Compound & Space group & Case & Method & Theoretical energy gap [eV] & measured \\
\hline
Ti2AlN & P63/mmc & -2.4% biaxial strain in the (0001) plane & WC & 0.00 & unstrained Ti2AlN (MAX phase, P63/mmc): band gap = 0 eV (a metal, no gap) \\